{"compound": "Tl₄Pr₃DyS₈", "space_group": "R3̄m, rhombohedral", "method": "r²SCAN+rVV10", "ΔHf [eV atom⁻¹]": -1.68}
{"compound": "MoNi9Sn2", "space_group": "P4/mmm", "method": "r2SCAN meta-GGA", "ΔHf [eV atom⁻¹]": -0.07}
{"compound": "Ti₃In₂Al", "space_group": "P4/mmm, tetragonal", "method": "r2SCAN meta-GGA", "ΔHf [eV atom⁻¹]": -0.32}
{"compound": "Y₂Rh₂Cu", "space_group": "Immm, orthorhombic", "method": "r2SCAN meta-GGA", "ΔHf [eV atom⁻¹]": -0.68}
{"compound": "MnCoAlSi", "space_group": "Pmmm", "method": "r2SCAN meta-GGA", "ΔHf [eV atom⁻¹]": -0.34}
{"compound": "CaPt₅P₂", "space_group": "Immm, orthorhombic", "method": "r2SCAN meta-GGA", "ΔHf [eV atom⁻¹]": -0.70}
{"compound": "RbK3Np2Se6", "space_group": "C2/m", "method": "r²SCAN+rVV10", "ΔHf [eV atom⁻¹]": -1.58}
{"compound": "KMo₃Se₃", "space_group": "P6₃/m, hexagonal", "method": "r2SCAN meta-GGA", "ΔHf [eV atom⁻¹]": -0.84}
{"compound": "AuSeO3", "space_group": "P-1", "method": "r²SCAN+rVV10", "ΔHf [eV atom⁻¹]": -0.46}
{"compound": "Ba₈PtGa₂", "space_group": "C2/m, monoclinic", "method": "r²SCAN+rVV10", "ΔHf [eV atom⁻¹]": -0.34}
{"compound": "Zr5TiZn4", "space_group": "P4/mmm", "method": "r2SCAN meta-GGA", "ΔHf [eV atom⁻¹]": -0.25}
{"compound": "BaIr₄In₂Sn₄", "space_group": "I4̄2m, tetragonal", "method": "r2SCAN meta-GGA", "ΔHf [eV atom⁻¹]": -0.47}
{"compound": "Cs₂PaSI₅", "space_group": "I4mm, tetragonal", "method": "r²SCAN+rVV10", "ΔHf [eV atom⁻¹]": -1.50}
{"compound": "K₂VCl₄F₂", "space_group": "C2/m, monoclinic", "method": "r²SCAN+U", "ΔHf [eV atom⁻¹]": -2.22}
{"compound": "Tl3WBr8", "space_group": "Cmc21", "method": "r²SCAN+U+rVV10", "ΔHf [eV atom⁻¹]": -0.71}
{"compound": "C₁₁H₁₃N₅", "space_group": "P1̄, triclinic", "method": "r²SCAN+rVV10", "ΔHf [eV atom⁻¹]": 0.07}
{"compound": "Ba₃MgU₂O₉", "space_group": "P3̄m1, trigonal", "method": "r²SCAN+U", "ΔHf [eV atom⁻¹]": -3.42}
{"compound": "Y₂Pt₅Cu₂Au", "space_group": "P4/mbm, tetragonal", "method": "r2SCAN meta-GGA", "ΔHf [eV atom⁻¹]": -0.79}
{"compound": "BaMn₃(BO₃)₄", "space_group": "R32, rhombohedral", "method": "r²SCAN+U", "ΔHf [eV atom⁻¹]": -2.43}
{"compound": "LaNi₄Ga", "space_group": "P6̄m2, hexagonal", "method": "r2SCAN meta-GGA", "ΔHf [eV atom⁻¹]": -0.37}
{"compound": "Mg₄Pd₂GaAl", "space_group": "P6̄m2, hexagonal", "method": "r2SCAN meta-GGA", "ΔHf [eV atom⁻¹]": -0.51}
{"compound": "Cs₄RbNp₃O₁₂", "space_group": "Immm, orthorhombic", "method": "r2SCAN meta-GGA", "ΔHf [eV atom⁻¹]": -2.66}
{"compound": "LaAg2Zn3", "space_group": "P6/mmm", "method": "r2SCAN meta-GGA", "ΔHf [eV atom⁻¹]": -0.29}
{"compound": "Nb₂MnSi₂", "space_group": "P4/mbm, tetragonal", "method": "r2SCAN meta-GGA", "ΔHf [eV atom⁻¹]": -0.61}